Calculations on CrNb3Se6 [P1] with r2SCAN yield a magnetisation of 0.17 T.